We ran PBEsol+DMFT on LiPd2Sb (space group No. 225) and found that its maximum long-time d-shell magnetic moment in the paramagnetic phase is 0.020 Bohr magnetons, its maximum instantaneous local moment of a d shell is 0.637 Bohr magnetons and its mass enhancement m*/m is 1.019.

We ran PBEsol+DMFT on Co2Pt2PdNi (space group No. 99) (biaxially strained by -0.75% in the (001) plane) and found that its maximum long-time d-shell magnetic moment in the paramagnetic phase is 1.536 Bohr magnetons, its maximum instantaneous local moment of a d shell is 1.876 Bohr magnetons and its mass enhancement m*/m is 3.115.